Calculated properties

Within DFT-HSE06, CuInSi2As4 [I-4] is found to have a formation energy of -0.18 eV per atom.
lithium metaphosphate (LiPO₃) [Pna2₁] was studied in r2SCAN+rVV10, where its density equals 2.12 g/cm³ and its cohesive energy equals 5.20 eV/atom. As measured, LiPO3 (phase not stated) has a density of 2.461 g/cm³.
Within G0W0 with spin-orbit coupling, CdGa2Ge2Te2Br2 [P-3m1] is found to have a computed band gap of 1.57 eV.
Ir₉Tm₂B₆ [P6/mmm] was studied in r2SCAN, quasi-harmonic to first order, where its mean linear thermal expansion at 300 K by r2SCAN equals 6.3 10⁻⁶/K, its mean linear thermal expansion from 300 to 1000 K by r2SCAN equals 7.2 10⁻⁶/K, its mean Grüneisen parameter at 300 K by r2SCAN equals 1.93 and its thermal pressure coefficient at 300 K by r2SCAN equals 4.84 MPa/K.
NiRaS₂ [Cmcm] was studied in r2SCAN+rVV10, where its volume equals 24.9 Å³ per atom.
Within DFT-PBEsol, HgNa [Pmma] is found to have a net magnetic moment of 0.00 μB per atom.
Pt₃O₁₁N₂ [P312] (element: O) was studied in r2SCAN, initial state alone, where its mean initial-state estimate of the O 1s binding energy equals 530.61 eV and its range of the initial-state estimates of O 1s over the sites equals 6.37 eV.
Within r2SCAN, Reuss's bound at 300 K, AgCaSb [P6₃mc] is found to have a Reuss bulk modulus at 300 K by r2SCAN of 47.2 GPa.
Within r2SCAN+rVV10, AuPH₂ [P4₁] is found to have a net magnetic moment of 0.00 μB per atom.
Within r2SCAN+rVV10, BiSnNa [P6₃mc] is found to have a volume of 32.6 Å³ per atom.
ScTeBr [Pmmn] was studied in DFT-r2SCAN, where its density-of-states mass of the electrons equals 2.02 mₑ, its electron mass in the lightest direction equals 0.83 mₑ, its electron mass in the heaviest direction equals 2.14 mₑ, its electrons' distance to the next band at their edge equals 0.00 eV, its density-of-states mass of the holes equals 0.91 mₑ and its hole mass in the lightest direction equals 0.19 mₑ.
Within r2SCAN+rVV10 with independent particles and HSE06's gap, where absorption reaches 1 per μm, TiSrCl₆ [P1] (remark: by direct transitions alone, 0.06 eV above the indirect gap) is found to have a photon energy at which absorption reaches 1 per μm of 3.45 eV.
Within DFT-PBEsol, OsTi₃Na₄O₁₂ [Pc] (remark: without LO-TO splitting) is found to have a highest zone-center phonon frequency of 873 cm⁻¹.
thorium diantimonide (ThSb₂) [I4/mmm] was studied in DFT-r2SCAN, where its resistivity at 300 K of a square wire 8 nm wide in r2SCAN equals 46.5 μΩ cm.
BiAsSe₃ [R3m] was studied in r2SCAN, of the electrons alone, at long wavelengths, where its birefringence equals 1.260 and its refractive index equals 4.597.
BaMg2Ge2O7 [Cmcm] was studied in a learned potential, at 300 K with vibrations, on a structure that the potential relaxed and DFT didn't, where its volume at 300 K with vibrations by a learned potential equals 15.08 Å³ per atom.